Calculated properties

- CHCCCH adsorbed on Mo(110): rev-vdW-DF2 d_min(C–Mo), adsorbate C to surface Mo 2.19 angstrom, d(C–H) in the adsorbate 1.10 angstrom, longest C-C bond length in the adsorbate 1.43 angstrom